Calculated properties

Cl on O's site next to Zn on Al's site in α-Al2O3 (R-3c) (charge +1, spin 1/2, about C1 symmetry, nucleus: Cl with 3 Al at 2.14 to 2.25 Å and 1 Zn at 2.41 Å, part of the defect, 2.7 Å from the atom with the most spin) was studied in HSE06 (remark: the isotropic part lacks core polarization; in a test radical the isotropic part was over 25% off the all-electron value), where its principal ³⁵Cl hyperfine value (smallest in size) equals -1.23 MHz, its principal ³⁵Cl hyperfine value (middle in size) equals -1.27 MHz and its principal ³⁵Cl hyperfine value (largest in size) equals 5.26 MHz.

Within HSE06, a Cl–H defect pair (Cl_O–H_i) in monoclinic ZrO2 (charge -1, spin 1/2, on the O site with 3 Zr at a mean 2.09 Å, about C1 symmetry, nucleus: Cl with 1 H at 2.42 Å, 4 Zr at 2.44 to 2.85 Å and 3 O at 2.55 to 2.77 Å, part of the defect, 2.47 Å from the atom with the most spin) (remark: the isotropic part lacks core polarization; in a test radical the isotropic part was over 25% off the all-electron value) is found to have a principal ³⁵Cl hyperfine value (smallest in size) of -3.16 MHz, a principal ³⁵Cl hyperfine value (middle in size) of -3.95 MHz and a principal ³⁵Cl hyperfine value (largest in size) of -5.53 MHz.